We ran rev-vdW-DF2//r2SCAN+rVV10 on the reaction MoOCl4 → MoOCl3* + Cl* at a full inhibitor layer of acetylacetone (enol) (bound by Hacac → C5H7O2* + ½ H2; 3.4 per nm²), less one molecule per cell, on clean TiN(100) (cell footprint 1.78 nm²) (remark: not checked against measurements; from a constrained structure, not a true saddle; its electronic state is in doubt) and found that its TS energy relative to separated reactants is -2.34 eV and its ΔETS, inhibited minus uninhibited surface, each at its best site is 2.12 eV.
We ran r2SCAN+rVV10 on the reaction HfCl4 → HfCl3* + Cl* at a full inhibitor layer of pentanenitrile (bound by BuCN → C5H8N* + ½ H2; 2.7 per nm²) on bare tungsten(110) (cell footprint 1.48 nm²) (remark: not checked against measurements; the top may be a constrained point on the way into the layer) and found that its TS energy relative to separated reactants is -0.30 eV and its ΔETS, inhibited minus uninhibited surface, each at its best site is 2.72 eV.
When the reaction Ru(dmpd)2 → C14H21Ru* + H* (by C-H scission; Ru(dmpd)2 = bis(2,4-dimethylpentadienyl)ruthenium) on amorphous MoO3, OH coverage 4.1 nm⁻² (native MoOx model) (cell footprint 1.46 nm²) is calculated with HSE06-D3(BJ)//r2SCAN+rVV10 (remark: r2SCAN+rVV10 missed its lab check on barriers; from a constrained structure, not a true saddle; its electronic state is in doubt; one patch of a glass that a learned potential made), the TS energy relative to separated reactants is 0.33 eV.
When the reaction O-H* + MoO2Cl2 → O-MoO2Cl* + HCl at a full inhibitor layer of butyltrihydroxysilane (bound by Si(nBu)(OH)3 + H* → SiC4H11O2* + H2O; 2.8 per nm²) on a-SiO2 with a surface OH coverage of 4.1 per nm² (cell footprint 1.45 nm²) is calculated with ωB97M-V//r2SCAN+rVV10 (remark: not checked against measurements; an unconfirmed saddle; one patch of a glass that a learned potential made; the slab has a lower form), the TS energy relative to separated reactants is 0.28 eV and the barrier height measured from the adsorbed state is 1.35 eV.
We ran rev-vdW-DF2//r2SCAN+rVV10 on the reaction N-H* + RuO4 → N-RuO3(OH)* on a-Si3N4 surface bearing 4.3 NH2 groups and 4.3 NH groups per nm² (cell footprint 1.16 nm²) (remark: r2SCAN+rVV10 missed its lab check on barriers; a lower path may exist; a spin crossing wasn't calculated; its edge-sharing tetrahedra may be unusually reactive; one patch of a glass that a learned potential made; the slab has a lower form) and found that its TS energy relative to separated reactants is 0.48 eV.
We ran r2SCAN+rVV10 on the reaction RuO4 → RuO3* + O* at a full inhibitor layer of butanethiol (bound by BuSH → C4H9S* + ½ H2; 6.1 per nm²) on bare copper(111) (cell footprint 1.48 nm²) (remark: not checked against measurements; from a constrained structure, not a true saddle; includes a rearrangement of the surface; the inhibitors move aside, over an unknown barrier; the top may be a constrained point on the way into the layer) and found that its TS energy relative to separated reactants is 0.26 eV and its ΔETS, inhibited minus uninhibited surface, each at its best site is 3.07 eV.
When the reaction Si-C + H2O → Si-OH + H-C of one molecule with one Si-C bond in a-SiCN:H with 39 at.% H (modeled as Si36N22C28H54) (site selected as typical, Si–C distance 1.89 Å, first shell of 3 N and 1 C for the attacked Si, 2 H and 2 Si for the leaving C, Si–C–neighbor angles 107°, 110°, 115°) is calculated with rev-vdW-DF2 on r2SCAN+rVV10 geometries (remark: barely checked against measurements; the glass is a bond-switching model; probably about 0.2 eV too low, to judge by coupled cluster on molecules), the E(TS) − E(free molecule) − E(empty glass) is 2.35 eV and the transition-state energy above the molecule's lowest state beside the bond is 2.76 eV.
When the reaction [C4H10N]* + HfCl4 → Cl* + [C4H10N]HfCl3 at a full inhibitor layer of butylamine (bound by BuNH2 + OH* → C4H10N* + H2O; 4.2 per nm²), less one molecule per cell, on amorphous HfO2 with 6.7 OH per nm² (1.19 nm² cell) is calculated with r2SCAN+rVV10 (remark: not checked against measurements; from a constrained structure, not a true saddle; one patch of a glass that a learned potential made; the constraint may raise the top; the products lie above the transition state), the TS energy relative to separated reactants is -0.99 eV.
When the reaction Si-O + H2O → Si-OH + H-O of one molecule with one Si-O bond in BPSG dielectric containing three boron and two phosphorus atoms per 14 silicon atoms (represented by Si28B6P4O75) (one site chosen for a low-lying TS, d(Si–O) = 1.62 Å, ∠Si–O–Si = 133°, 4 O on the attacked Si, 2 Si on the leaving O) is calculated with r2SCAN on r2SCAN+rVV10 geometries (remark: barely checked against measurements; the glass is a bond-switching model; probably about 0.2 eV too low, to judge by coupled cluster on molecules), the E(TS) − E(free molecule) − E(empty glass) is 0.52 eV and the transition-state energy above the molecule's lowest state beside the bond is 1.30 eV.
When the reaction [C4H9S]* + Ru(dmpd)2 → dmpd* + [C4H9S]Ru(dmpd) (Ru(dmpd)2 = bis(2,4-dimethylpentadienyl)ruthenium) at a full inhibitor layer of butanethiol (bound by BuSH → C4H9S* + ½ H2; 5.7 per nm²), less one molecule per cell, on bare ruthenium(0001) (cell footprint 1.57 nm²) is calculated with r2SCAN+rVV10 (remark: not checked against measurements; from a constrained structure, not a true saddle), the TS energy relative to separated reactants is 5.66 eV and the barrier height measured from the adsorbed state is 6.33 eV.
When the reaction Ta-O + NH3 → Ta-NH2 + H-O of one molecule with one Ta-O bond in Ta2O5 glass (for one representative 2.02 Å Ta–O bond, attacked Ta coordinated by 6 O, leaving O by 2 Ta, Ta–O–Ta angle 167°) is calculated with r2SCAN on r2SCAN+rVV10 geometries (remark: barely checked against measurements; a learned potential made the glass; other bonds change too; probably about 0.2 eV too low, to judge by coupled cluster on molecules; the search is unsure in glasses with a metal; the attacked bond doesn't fully break; a higher saddle may lie on the way), the E(TS) − E(free molecule) − E(empty glass) is 2.06 eV.
We ran r2SCAN+rVV10 on the reaction O-[C3H9Si]* + HfCl4 → O-HfCl3* + [C3H9Si]Cl at a full inhibitor layer of (dimethylamino)trimethylsilane (bound by SiMe3(NMe2) + H* → SiC3H9* + C2H7N; 2.7 per nm²) on amorphous WO3 with 4.1 OH/nm² (model of the native oxide on W) (cell footprint 1.46 nm²) (remark: not checked against measurements; from a constrained structure, not a true saddle; one patch of a glass that a learned potential made) and found that its TS energy relative to separated reactants is 1.62 eV and its barrier height measured from the adsorbed state is 2.03 eV.